Computed values

## SiOC(CH3)(CHC(CH3)(O))(ads) on Ir(100)
rev-vdW-DF2 results
d_min(C–Ir), adsorbate C to surface Ir: 2.12 Å
d_min(O–Ir), adsorbate O to surface Ir: 2.01 Å
d_min(Si–Ir), adsorbate Si to surface Ir: 2.38 Å
d_max(C-C) within the adsorbate: 1.56 Å
maximum C-O bond length within the adsorbate: 1.38 Å
d(O–Si) in the adsorbate: 1.77 Å

## hexagonal La2O3, pair made of a native O interstitial and an Y dopant on a La site (O_{i}–Y_{La}), q = 0, 6-coordinate O site, point group C1
PBEsol at r2SCAN's lattice results
bond length r(O–O) in the defect center: 1.457 Å